Calculated properties

formula; case; functional; remark; result
reaction Me-amd* + O* → CH3NC(CH3)NCH2* + OH* on Ir(111); Me-amd: N,N'-dimethylacetamidinate; rev-vdW-DF2; -; "C-H distance in the transition state (breaking bond) 1.53 Å; H-O distance in the transition state (forming bond) 1.10 Å; magnitude of the transition state's imaginary frequency (rigid slab) 656 cm-1; net Bader charge on the adsorbate in the transition state -0.66 e; zero-point correction to the forward barrier -0.14 eV"
hydroxylated α-Al2O3(0001) (15.3 bridging OH/nm²); "band of the bend of OH bonded to two Al (the 2nd highest in wavenumber of 3 such; 2 modes per cell) at the reacting site before the step O-H* + O-HfCl3* → (O)2HfCl2* + HCl (earlier: HfCl4 binds at O-H and loses Cl as HCl), A_cell = 1.4 nm²"; r2SCAN+rVV10; not checked against measurements; infrared intensity (per cell, field normal to the surface) 68 km/mol